| Formula | System | Functional | Remark | 0 K thermochemical threshold energy [eV] |
|---|---|---|---|---|
| the gas-phase dissociative electron attachment e⁻ + CF3CHFCHF2 → CHF2CFCF3 + H⁻ | parent molecule: 1,1,1,2,3,3-hexafluoropropane | r2SCAN-D4//ωB97X-D3(BJ) | not checked against measurements | 3.37 |
| gas-phase EI fragmentation ReI2 + e⁻ → [ReI]⁺ + I + 2e⁻ | - | CCSD(T)//ωB97X-D3(BJ) | not checked against measurements | 10.80 |
| gas-phase dissociative ionization e⁻ + Hmmp → (CH3)2COH⁺ + CH2OMe + 2 e⁻ | parent molecule: 1-methoxy-2-methyl-2-propanol | B2GP-PLYP-D3(BJ)//ωB97X-D3(BJ) | this method's mean absolute error is over its lab check's limit | 9.55 |
| gas-phase dissociative ionization e⁻ + InMe2(O2CH) → InMe(O2CH)⁺ + CH3 + 2 e⁻ | - | r2SCAN-D4//ωB97X-D3(BJ) | not checked against measurements | 9.35 |
| gas-phase dissociative ionization e⁻ + GeH3(OtBu) → GeH3 + OtBu⁺ (rearranged) + 2 e⁻ | - | ωB97M-V//ωB97X-D3(BJ) | not checked against measurements | 9.52 |
| gas-phase dissociative electron attachment e⁻ + MoMeCl4 → MoCl4 + CH3⁻ | - | ωB97M-V//ωB97X-D3(BJ) | not checked against measurements | 0.86 |
| the gas-phase dissociative electron attachment e⁻ + SiF3(NCO) → SiF2(NCO)⁻ + F | - | ωB97M-V//ωB97X-D3(BJ) | not checked against measurements | 4.33 |
| gas-phase dissociative electron attachment e⁻ + GeF4(NCMe) → GeF3(NCMe) + F⁻ | NCMe: acetonitrile | r2SCAN-D4//ωB97X-D3(BJ) | not checked against measurements | 1.85 |
| gas-phase dissociative electron attachment e⁻ + TeCl(NEtMe) → TeCl + NEtMe⁻ | - | PBE0-D3(BJ)//ωB97X-D3(BJ) | not checked against measurements | 1.40 |
| gas-phase ion-pair formation e⁻ + InMe2(vinyl) → InMe(vinyl)⁺ + CH3⁻ + e⁻ | - | CCSD(T)//ωB97X-D3(BJ) | not checked against measurements | 8.62 |
| reaction LaF2(g) + e⁻ → LaF(g) + F⁻(g) | - | ωB97M-V//ωB97X-D3(BJ) | not checked against measurements; spin-contaminated | 3.25 |
| the gas-phase dissociative ionization e⁻ + GeCl3(StBu) → GeCl3⁺ + StBu + 2 e⁻ | - | B2GP-PLYP-D3(BJ)//ωB97X-D3(BJ) | not checked against measurements | 11.60 |